Computed values

Crystal, Symmetry, System, Method, Energy of substitution [eV]
Bi2Ti4O11 (bismuth tetratitanate), P-1, "selenium on the oxygen site (site 5 of 6), 1-in-22 replacement", MACE-MPA-0+D3(BJ) (machine-learned potential), 5.31
TiNb7, I4/mmm, "tungsten on the niobium site (site 1 of 3), 1-in-28 replacement", r2SCAN+SOC, -0.05